Simulation summary

non-crystalline In–Ga–Zn oxide with [In]:[Ga]:[Zn] = 5:1:6, O atom (neighbours Zn at 1.95 Å (which has 4 O), Zn at 1.97 Å (4 O), Zn at 1.99 Å (4 O), Ga at 2.10 Å (4 O); 2.45 Å from the defect) at interstitial H (charge -1; as H on metal; nearest metals Ga at 1.6 Å, Ga at 2.4 Å, Zn at 2.4 Å, Zn at 2.9 Å and In at 3.2 Å); HSE06 on r²SCAN geometries (remark: such values missed their lab check; a learned potential made the glass; usually not the lowest form at this charge); C_Q(¹⁷O) 1.14 MHz; electric-field-gradient (EFG) asymmetry η 0.74
aqueous cleavage of the Si-O bond of Si(OH)2-O in the ring Si(OH)2O(SiH2O)3 (a cluster model of SiO2) by water (helped by H3PO4), 3 further explicit waters, etchant at 1 mol/L, associative path; LC-ωPBE-D3(BJ)/SMD//B3LYP-D4 (remark: this method missed its lab check; in ωB97M-V/SMD it lies below a neighboring minimum, so is no barrier from that side); ΔG_TS1 referenced to the separate reactants (Si–O bond making and H transfer, T = 25 °C) 76.7 kJ/mol; Gibbs free energy of the second transition state (H transfer) relative to the separated reactants at 25 °C 82.9 kJ/mol
a-InGaZnO4 (cooling rate 3 K/ps), Ga atom (bonded to 5 O; 3.91 Å from the defect) at interstitial H (charge -1; as H on metal; nearest metals Zn at 1.7 Å, Zn at 1.9 Å, In at 2.2 Å, Ga at 2.7 Å and Ga at 3.1 Å); HSE06 on r²SCAN geometries (remark: such values missed their lab check; a learned potential made the glass; usually not the lowest form at this charge; includes a lasting rearrangement of the glass); ⁷¹Ga quadrupolar coupling constant C_Q -17.3 MHz
transition state of the gas-phase protolysis Ni(CH2CHCH2)Cp + HCOOH → Ni(CH2CHCH2)(HCOO) + CpH, singlet path; ωB97X-D3(BJ); bond-forming H···C distance 1.43 angstrom; Mayer bond order between the bond-forming H and C atoms 0.46
Si, H_{Si} defect; r2SCAN; minimum H–Si interatomic distance in charge state +1 1.47 angstrom; Δr(H) from the lattice site, q = +1 0.99 angstrom; minimum H–Si interatomic distance in charge state 0 1.49 angstrom; Δr(H) from the lattice site, q = 0 0.98 angstrom; minimum H–Si interatomic distance in charge state -1 1.60 angstrom; Δr(H) from the lattice site, q = -1 1.11 angstrom
the aqueous conversion of [Zr(NH2O)(OH)(H2O)5]²⁺ (distorted dodecahedral, singlet, ligand bound by 1 O on N and 1 amine N) to [Zr(NH2O)(OH)(H2O)4]²⁺ (pentagonal bipyramidal, singlet, ligand bound by 1 O on N and 1 amine N), balanced by liquid water; ligand, in any protonation state: hydroxylamine; LC-ωPBE-D3(BJ)/SMD//B3LYP-D4 with no outer waters (remark: not checked against measurements); standard Gibbs free energy change at 25 °C -12.5 kJ/mol
clean ruthenium (0001) surface, reaction MoF6 → MoF5* + F*, 1.01 nm² cell; RPBE//r²SCAN+rVV10 (remark: not checked against measurements); reaction energy to the adsorbed products relative to the separated reactants (annealed surface) -0.40 eV
adsorbate-free Rh(111), surface Rh atom (bonded to 9 Rh, and to S of the adsorbate; 0.1 Å above the adsorbate-free surface's top heavy atom; one of 2 alike) beside intact adsorbed H2S, coverage 1.01 per nm²; r²SCAN on r²SCAN+rVV10 geometries (remark: at best metastable, as a reacted form is lower); Rh Bader charge (ground state) -0.01 e; final-state Bader charge of Rh, including the core-hole charge -0.11 e
lone cobalt adatom on a pseudomorphic Pd monolayer film on Mo(110); RPBE (remark: not checked against measurements; the added element's arrangement is assumed); hopping barrier along the easiest diffusion direction 0.304 eV
methylated amorphous SiO2 (a model of SiOCH), with 2.8 Si-CH3 and 1.4 OH per nm², H2 adsorbed on a full inhibitor layer of octylphosphonic acid (bound by OctPO3H2 + OH* → PC8H18O3* + H2O; 0.7 per nm²), 1.45 nm² cell; HSE06-D3(BJ)//r²SCAN+rVV10 (remark: r2SCAN+rVV10 missed its lab check on layers' densities and losses; one patch of a glass that a learned potential made; the slab may have a lower form); molecular adsorption energy (negative if bound) -0.16 eV
an extra Ga atom in amorphous SiBCN with 8% H, charge +3, mean over cells' lowest sites; r2SCAN (remark: this method missed its lab check; the glass is a bond-switching model; the guest binds to a flaw of the glass in some cells); d_NN of Ga 2.03 angstrom
tetragonal (P42/nmc) Hf0.5Zr0.5O2 with Ti on 3.12% of the cation sites, stress-free, one quasi-random Zr16Hf15TiO64 cell; r²SCAN+rVV10 (remark: not checked against measurements); VRH bulk modulus 196 GPa; Hill-averaged shear modulus 63 GPa